We ran r²SCANh on LiYBr₂Cl₂ (I4̄) and found that its calculated band gap is 5.15 eV. When Mn₆PtInN₂ (Fm3̄m) is calculated with r2SCAN meta-GGA, the largest atomic moment is 3.21 μB, the magnetisation is 1.93 T, the size of the spin polarisation at Fermi level is 37 % and the lead of parallel spins over the best other order is 14 meV per magnetic atom.